Simulation summary

monoclinic CaDy3Mn4B16 (space group Pm, No. 6), double counting: fixed, bands: r2scan, kelvin: 600 by r²SCAN+DMFT at 600 K with a fixed double counting -> resistivity's change with a tenth of the assumed scattering rate 40 %, paramagnet's electronic thermal conductivity at 600 K by DMFT 4.9 W/(m K)
Mg2ZnSb6 (space group I4122) by r²SCAN+rVV10 -> volume 29.6 Å³ per atom
Mg2HfN2 (space group R-3m) by r²SCAN+rVV10 -> net magnetic moment 0.00 μB per atom
hexagonal ScIr3B (space group P-6m2, No. 187) by r2SCAN -> net magnetic moment 0.00 μB per atom
Sc4Mo5C9 (space group P63/mmc) by r2SCAN -> formation energy -0.42 eV per atom
orthorhombic Cr4Al3B4 (space group Immm, No. 71) by r2SCAN -> bulk modulus 202 GPa
orthorhombic RuBeP (space group Pnma, No. 62) by PBEsol -> density 6.99 g/cm³, states at Fermi level 0.56 per eV per atom
triclinic Na8CdPdSc4O12 (space group P-1, No. 2) by HSE06 -> calculated band gap 3.72 eV
Ba3CaTe2S3 (space group P63/m), temperature: 600, bands: hse06, carriers: electrons, doping: 19 by perturbation theory (r²SCAN) -> electronic permittivity, as AMSET was given it 6.3
rhombohedral ScAl(BO3)2 (space group R-3, No. 148), temperature: 300, grain: 20, mass of: Al, mass: 45.0 by Boltzmann equation in r²SCAN, with Al's mass set to 45 -> mean lattice thermal conductivity at 300 K by the Boltzmann equation in r2SCAN, with one element's mass changed 19.02 W/(m K), lattice thermal conductivity in its best direction at 300 K by the Boltzmann equation in r2SCAN, with one element's mass changed 20.32 W/(m K), lattice thermal conductivity in its worst direction at 300 K by the Boltzmann equation in r2SCAN, with one element's mass changed 16.40 W/(m K), ratio of the best direction's lattice thermal conductivity to the worst's at 300 K by the Boltzmann equation in r2SCAN, with one element's mass changed 1.24, mean lattice thermal conductivity with one isotope of each element at 300 K by the Boltzmann equation in r2SCAN, with one element's mass changed 19.17 W/(m K), mean width of the phonons, as a share of their frequency, at 300 K by the Boltzmann equation in r2SCAN, with one element's mass changed 0.90 %
In5Ta5O4(CN2)F20 (space group Cm) by HSE06 -> calculated band gap 4.28 eV
3R β-In2Se3 by HSE06 with spin-orbit coupling where it matters, at 300 K -> density-of-states mass of the electrons in HSE06 0.50 mₑ
KTiO(NO3)3 (space group P21) by r²SCAN+rVV10 -> volume 13.8 Å³ per atom
orthorhombic CsAgAuTaTe4 (space group Ama2, No. 40) by r2SCAN -> shear modulus 6 GPa, Young's modulus 16 GPa
cubic ordered LiMg0.5Hg0.5 (space group Fm-3m, No. 225) by r2SCAN -> formation energy -0.27 eV per atom
trigonal MgHfTe2Br2 (space group P-3m1, No. 164) by r²SCAN+D4 -> bulk modulus 20 GPa
cubic LaRhSi (space group P213, No. 198) by PBEsol -> logarithmic mean energy of the phonons that couple 10.7 meV, product of λ and the phonons' mean square energy 100 meV²
cubic Li16Cu5Al11 (space group F-43m, No. 216), wavelength: 633, thickness: 10 by PBEsol -> redness a* 4, yellowness b* -23, chroma C* 24, share of sunlight that a flat surface absorbs 30 %, transmittance of daylight through a film 10 nm thick 51 %, width of the hyperbolic range of photon energy 0.00 eV
tetragonal Ag2GaBSe4 (space group I-4, No. 82) by r²SCAN with the gap of HSE06, with independent particles -> film's extinction coefficient k at 248 nm 1.39, film's refractive index n at 248 nm 2.88
tetragonal MgSnP2 (space group I-42d, No. 122), (103)-oriented surface by r2SCAN -> surface energy 0.86 J/m²
triclinic Y3Cu8MgO16 (space group P1, No. 1) by HSE06 -> net magnetic moment 0.04 μB per atom
cubic Mg3VS4 (space group Pm-3m, No. 221), (110)-oriented surface by r²SCAN+rVV10 -> surface energy 1.04 J/m²
orthorhombic SrLaAgTe3 (space group Pnma, No. 62) by HSE06 -> calculated least direct gap 1.61 eV
tetragonal TlBa2NbO6 (space group I4/m, No. 87) by HSE06 -> calculated least direct gap 3.88 eV, density 7.51 g/cm³, energy above competing phases -26 meV/atom
Li2SiO3 (space group Cmc21) by r2SCAN -> density 2.55 g/cm³, energy above competing phases -42 meV/atom, cohesive energy 5.46 eV/atom [measured: density = 2.52 g/cm³]
cubic Sc3Ru4Sn (space group Im-3m, No. 229), gap: HSE06, wavelength: 365, period: 100, width: 30, height: 150 by an index that was given by hand (remark: a lower bound, with an index that was given by hand) -> wire-grid extinction ratio at 365 nm 67.6 dB
orthorhombic Ba2GeAs2P2 (space group I212121, No. 24), temperature: 300 by r2SCAN -> lattice thermal conductivity along c at 300 K by the Boltzmann equation in r2SCAN 1.05 W/(m K)
rhombohedral Ag3Au3Ge10P12 (space group R3m, No. 160), temperature: 900, bands: hse06, carriers: electrons, doping: 19 by phonons at Γ and the response to a field (r²SCAN+rVV10) -> static permittivity, as AMSET was given it 20.3, polar phonon's effective energy 14 meV
hexagonal NaNbO2 (space group P63/mmc, No. 194) by r2SCAN -> lattice thermal conductivity along a at 300 K by the Boltzmann equation in r2SCAN 41.56 W/(m K), lattice thermal conductivity along b at 300 K by the Boltzmann equation in r2SCAN 41.56 W/(m K), lattice thermal conductivity along c at 300 K by the Boltzmann equation in r2SCAN 8.68 W/(m K), free path beyond which half of the heat is carried at 300 K by the Boltzmann equation in r2SCAN 40.9 nm, mean lattice thermal conductivity with one isotope of each element at 300 K by the Boltzmann equation in r2SCAN 30.62 W/(m K), share of the heat-carrying phonons' scattering that is by four-phonon collisions at 300 K by the Boltzmann equation in r2SCAN 6.0 %
tetragonal Na2Zn3Ge3P4S4 (space group P-4, No. 81) by HSE06 -> calculated least direct gap 2.25 eV, density 3.37 g/cm³, energy above competing phases 49 meV/atom
monoclinic HgV2O6 (space group C2/m, No. 12) by r²SCAN+D4 -> change of the mean refractive index with pressure 46.44 10⁻³ per GPa, largest stress-optic coefficient 41.4 per TPa, largest acousto-optic figure of merit for longitudinal sound 231.16 10⁻¹⁵ s³/kg, largest Brillouin figure n⁷p²/ρv 2720.8 10⁻⁹ m² s/kg
rhombohedral Zr6TaN7 (space group R-3, No. 148) by isotropic Eliashberg theory in r²SCAN -> superconducting temperature by isotropic Eliashberg theory 17.5 K